r²SCAN+rVV10 predicts that CsBa2At5 [Immm] has a Cs 5p PDOS per atom integrated over occupied states of 6.0, a VBM-referenced center of mass of the occupied Cs 5p partial DOS of -8.29 eV, a Ba 5p PDOS per atom integrated over occupied states of 6.0, a VBM-referenced center of mass of the occupied Ba 5p partial DOS of -12.65 eV, an At 6p PDOS per atom integrated over occupied states of 5.7 and a VBM-referenced center of mass of the occupied At 6p partial DOS of -1.43 eV.

r²SCAN+rVV10 predicts that YbAtF [P4/nmm] has a F 2p PDOS per atom integrated over occupied states of 5.6 and a VBM-referenced center of mass of the occupied F 2p partial DOS of -8.65 eV.

r2SCAN meta-GGA predicts that PrNi9Si2 [I41/amd] has a Pr 5d PDOS per atom integrated over occupied states of 2.4, a praseodymium 5d band centre (filled states only, Fermi level at zero) of -2.85 eV, a Ni 3d PDOS per atom integrated over occupied states of 8.9, a nickel 3d band centre (filled states only, Fermi level at zero) of -1.97 eV, a Si 3p PDOS per atom integrated over occupied states of 3.1 and a silicon 3p band centre (filled states only, Fermi level at zero) of -4.75 eV.

r²SCAN+rVV10 predicts that Cs2CoFeS4 [Fddd] has a Cs 5p PDOS per atom integrated over occupied states of 6.0, a cesium 5p band centre (filled states only, Fermi level at zero) of -8.46 eV, a Co 3d PDOS per atom integrated over occupied states of 7.4, a cobalt 3d band centre (filled states only, Fermi level at zero) of -3.35 eV, a Fe 3d PDOS per atom integrated over occupied states of 6.2 and an iron 3d band centre (filled states only, Fermi level at zero) of -3.99 eV.